Simulation summary

Compound & Case & Theory & Remark & Result \\
\hline
H interstitial in amorphous In-Zn-O (In:Zn = 2:1) & 168-atom sample no. 4 & DFT-r2SCAN & a learned potential made the glass; not checked against measurements; the RPA puts such levels lower in energy & level depth E$_C$ − ε(+1/-1) with each charge at its own most stable site (charge -1 limited to the hydride form) -1.29 eV \\
O interstitial in amorphous In-Zn-O (In:Zn = 5:1) & at a site where it rests at charge 0 as a peroxide ion, with O bonded to Zn at 2.05 Å, In at 2.30 Å, In at 2.37 Å, and O bonded to In at 2.12 Å, In at 2.23 Å, In at 2.39 Å & HISS & a learned potential made the glass; not checked against measurements, and a related check on crystals missed; one site in one model & (0/2-) charge transition level below the CBM 1.07 eV; (0/2-) charge transition level above the VBM 1.74 eV \\
N on O's site in amorphous In-Ga-Zn oxide (In:Ga:Zn = 4:2:3) & mean over sites & DFT-r2SCAN & a learned potential made the glass; not checked against measurements, and a related check on crystals missed; a single hole may be bound too weakly & (+/0) charge transition level below the CBM 0.73 eV; (0/-) charge transition level below the CBM 0.41 eV; (+/0) charge transition level above the VBM 0.39 eV; (0/-) charge transition level above the VBM 0.69 eV \\
oxygen vacancy in amorphous indium–gallium–zinc oxide (In:Ga:Zn atomic ratio 3:1:2) & mean over 3 sites with 1 In + 1 Ga + 2 Zn around the O site & DFT-HSE06 & a learned potential made the glass; not checked against measurements; the RPA puts such levels lower in energy; leaves out sites that trap nothing; some of its traps are shallow in r2SCAN, and may ionise in a larger cell & (+2/0) charge transition level below the conduction band minimum, after any downhill hop in each charge state -0.18 eV \\
H interstitial in amorphous Ga-Zn-O (Ga:Zn = 2:1) & 168-atom sample no. 2 & HISS & a learned potential made the glass; not checked against measurements & level depth E$_C$ − ε(+1/-1) with each charge at its own most stable site (charge -1 limited to the hydride form) -0.03 eV; (+1/-1) charge transition level below the conduction band minimum, between the most stable site of each charge state 0.31 eV \\
N on O's site in amorphous Ga-Zn oxide (Ga:Zn = 1:2) & at an O site originally bonded to Ga at 1.86 Å, Ga at 1.87 Å, Zn at 2.00 Å & DFT-HSE06 & a learned potential made the glass; not checked against measurements, and a related check on crystals missed; the RPA puts such levels lower in energy; one site in one model & (+/-) charge transition level below the CBM 1.20 eV \\
interstitial H in amorphous InGaZnO4 (cooled at 270 K/ps) & 168-atom sample no. 8 & HISS & a learned potential made the glass; not checked against measurements & level depth E$_C$ − ε(+1/-1) with each charge at its own most stable site (charge -1 limited to the hydride form) -0.54 eV; (+1/-1) charge transition level below the conduction band minimum, between the most stable site of each charge state -0.06 eV \\
F-for-O substitution in amorphous Ga-Zn oxide with 1 Ga to every 5 Zn & at an O site originally bonded to Zn at 1.82 Å, Zn at 2.05 Å, Zn at 2.12 Å, Zn at 2.18 Å & DFT-HSE06 & a learned potential made the glass; not checked against measurements; one site in one model & (+/-) charge transition level below the CBM -0.16 eV \\